MACE-MPA-0 (machine-learned potential) run on C5 Si3 Ta2 in I-4m2, tetragonal finished: bulk modulus B0 = 163 GPa
PBE run on Sn4S6TeSe in R3m finished: cell volume per atom = 26.6 Å^3/atom
PBE run on ordered InAs0.5Sb0.5 in Pmn2_1, orthorhombic, (100) surface plane, 6.8 Å film finished: E_surf = 0.41 J/m2
r2SCAN run on B11 TiCu, (101) surface plane, 16.6 Å film finished: E_surf = 2.40 J/m2